Calculated properties

We ran DD-PBE0 on HSE06 geometries on Sr on Hf's site next to a vacancy of O in HfO2 in Pca21 (charge +1, spin 1/2, on the O site with 3 Hf at a mean 2.10 Å, about C1 symmetry, nucleus: Hf with 7 O at 2.07 to 2.23 Å, 2.07 Å from the atom with the most spin) (remark: this charge is never the stable one; the electron may be partly the host's own; the isotropic part lacks core polarization) and found that its Hf-177 isotropic HFCC is -12.2 MHz and its dipolar ¹⁷⁷Hf hyperfine coupling constant T (A∥ = a_iso + 2T) is -0.66 MHz.